Computed values

Calculations on a single Ru adatom at a B step (with a triangular microfacet) of Mg(0001) with r2SCAN+rVV10 (remark: this method missed its lab check on barriers; the search for paths was incomplete; the adatom is metastable, as it's lower once it enters or rearranges the surface; it may sink or react before it hops; a saddle lies slightly off the traced path; a lower route may have been missed; functionals disagree on its spin) yield a step-down diffusion barrier via the hopping mechanism, relative to the upper-edge site of 0.821 eV.